Computed values

With r2SCAN meta-GGA, we obtain for a Zn atom (bonded to 5 O; 3.95 Å from the defect) at an O vacancy holding two H (charge 0; as two H on metals; the missing O was bonded to 2 In and 2 Zn; nearest metals In at 1.9 Å, In at 2.2 Å, Zn at 2.3 Å, Zn at 2.3 Å and Ga at 3.4 Å) in low-density a-InGaZnO₄ (ρ = 5.24 g/cm³) (remark: not checked against measurements; a learned potential made the glass; with the core hole its sign may differ) an initial-state Zn 1s binding-energy shift (relative to its element's mean in the defect-free film) of 0.07 eV and an initial-state Zn 1s binding-energy shift (relative to the same atom without the defect) of 0.07 eV.